alpha-ZrSi (Pnma), (110) surface, 8.3 Å film | SG4 (remark: doubtful: it includes the strain energy of another functional's geometry) | surface energy: 2.15 J m⁻²
CuAu3(110) surface (Pmmm), film 8.1 angstroms in thickness | PBEsol | surface energy: 1.30 J m⁻²
ordered Hf0.2Ti0.8N(110) surface (I4/mmm), film 4.3 angstroms in thickness | r²SCAN | surface energy: 1.54 J m⁻²
BaCa (P4/nmm), (100) surface, 14.0 Å film | PBEsol | surface energy: 0.44 J m⁻²
ScHfRhCo (F-43m), (110) surface, 6.7 Å film | HISS (remark: doubtful: it includes the strain energy of another functional's geometry) | surface energy: 2.00 J m⁻²
thallium(I) metaphosphate(001) surface (P2_1/c), film 6.0 angstroms in thickness | SevenNet-0 (machine-learned potential) | surface energy: 0.13 J m⁻²
FeTlSe2(100) surface (C2/m), film 10.3 angstroms in thickness | r²SCAN (remark: not the ground state; doubtful: it includes the strain energy of another functional's geometry) | surface energy: 0.21 J m⁻²
KNaPdS2 (Cmc21), (010) surface, 5.5 Å film | PET-OMat-S (machine-learned potential) | surface energy: 0.36 J m⁻²